Simulation summary

Crystal  Space group  System  Functional  Remark  Result
MgZn5Te6 (magnesium zinc telluride)  P3m1, #156  Te-site Sb (Sb_{Te}) (site 5 of 6), site fraction 1/18  mTASK  -  calculated energy of the lowest unoccupied state relative to the highest occupied state 0.000 eV
YPt2B (yttrium platinum boride)  P3212, #153  -  HSE06  -  calculated energy of the lowest unoccupied state relative to the highest occupied state 0.000 eV
As4In7P3  Imm2, #44  -  optPBE-vdW  -  calculated energy of the lowest unoccupied state relative to the highest occupied state 0.019 eV
As4In6NP  Pm, #6  As-site Si (Si_{As}) (site 2 of 4), site fraction 1/8  rMS-RPBEl  -  calculated energy of the lowest unoccupied state relative to the highest occupied state 0.000 eV
GeN8Y6Zn  P-42m, #111  neutral vacancy on the N sublattice (V_{N}) (next to 1 Ge), 32 atoms/cell  LC-ωPBE  -  calculated energy of the lowest unoccupied state relative to the highest occupied state 4.987 eV; M_tot per cell 1 μ_B; max. atomic spin moment m_s 0.068 μ_B
CsMg3CdAs3 (cesium magnesium cadmium arsenide)  Pmm2, #25  neutral As antisite on the Mg site (As_{Mg}) (site 1 of 3), 32 atoms/cell  GW (G0W0 from r2SCAN)  -  calculated energy of the lowest unoccupied state relative to the highest occupied state 0.408 eV
ordered In0.5Ga0.5N  Pm, #6  In-site Pb (Pb_{In}) (site 2 of 3), site fraction 1/6  vdW-DF3-opt2  -  calculated energy of the lowest unoccupied state relative to the highest occupied state 0.000 eV
ordered In0.75Ga1.25NAs  P3m1, #156  Ga-site Zn (Zn_{Ga}) (site 2 of 5), 20% Zn-doped  HSE06  -  calculated energy of the lowest unoccupied state relative to the highest occupied state 0.000 eV
ordered InAs0.875Sb0.125  P-4m2, #115  neutral Sb antisite on the As site (Sb_{As}) (site 3 of 3), 32 atoms/cell  SG4  -  calculated energy of the lowest unoccupied state relative to the highest occupied state 0.000 eV
In3Ga5P7As  Cm  neutral P vacancy (site 4 of 7), 32-atom cell  LDA  -  calculated energy of the lowest unoccupied state relative to the highest occupied state 0.000 eV
ordered MoS0.25Se0.5Te1.25  Cm, #8  neutral vacancy on the Mo sublattice (V_{Mo}) (site 3 of 4), 24 atoms/cell  r2SCAN+rVV10  -  calculated energy of the lowest unoccupied state relative to the highest occupied state 0.000 eV
TiPdSi  Pnma  Ge substituting for Si, 1 in 8  r2SCAN+D3(BJ)  -  calculated energy of the lowest unoccupied state relative to the highest occupied state 0.000 eV
GePt3Si2Ti3  Imm2, #44  Ti-site vanadium (site 1 of 2), site fraction 1/12  DD-r2SCANH  -  calculated energy of the lowest unoccupied state relative to the highest occupied state 0.464 eV; M_tot per cell 1 μ_B; max. atomic spin moment m_s 1.338 μ_B
PbZrO3  P21/c  N substituting for O (next to 3 Zr), 1 in 24  HSE06  -  calculated energy of the lowest unoccupied state relative to the highest occupied state 2.202 eV; M_tot per cell 1 μ_B; max. atomic spin moment m_s 0.703 μ_B
O8P2RuSr  C2/m, #12  P-site Ge (Ge_{P}), site fraction 1/6  HSE06  -  calculated energy of the lowest unoccupied state relative to the highest occupied state 0.346 eV; M_tot per cell 7 μ_B; max. atomic spin moment m_s 1.507 μ_B
As5In8N3  Pmm2, #25  As-site Se (Se_{As}) (site 1 of 3), site fraction 1/10  vdW-DF2  -  calculated energy of the lowest unoccupied state relative to the highest occupied state 0.000 eV
V2AlF9  P-3m1  -  HISS  -  calculated energy of the lowest unoccupied state relative to the highest occupied state 4.521 eV; max. atomic spin moment m_s 1.665 μ_B
Pb6SSe2Te3  P3m1, #156  Pb-site In (In_{Pb}) (site 1 of 6), site fraction 1/18  r2SCANh  -  calculated energy of the lowest unoccupied state relative to the highest occupied state 0.364 eV; M_tot per cell 1 μ_B; max. atomic spin moment m_s 0.254 μ_B
Si2GeSn  P1  neutral Cu interstitial, 32-atom cell  HSE06  -  calculated energy of the lowest unoccupied state relative to the highest occupied state 0.000 eV
Nb3Se5  P1  S substituting for Se (site 4 of 10), 1 in 30  BLYP  -  calculated energy of the lowest unoccupied state relative to the highest occupied state 0.000 eV
ordered W0.5Mo0.5S0.5SeTe0.5  P3m1, #156  -  r2SCAN+D3(BJ)  -  calculated energy of the lowest unoccupied state relative to the highest occupied state 0.025 eV
ordered InSe0.875S0.125  P3m1, #156  -  LDA  -  calculated energy of the lowest unoccupied state relative to the highest occupied state 0.184 eV
SrCa2CuF8  P-1  neutral H interstitial, 36-atom cell  HSE06  doubtful: the cell's symmetry or starting geometry may have kept it from a lower structure  calculated energy of the lowest unoccupied state relative to the highest occupied state 0.057 eV
Al3AsPSb  P3m1, #156  Sb-site Ge (Ge_{Sb}), 1 in every 4, with +2.4% equibiaxial strain parallel to (0001) in the ordered crystal's frame  r2SCAN0  -  calculated energy of the lowest unoccupied state relative to the highest occupied state 0.000 eV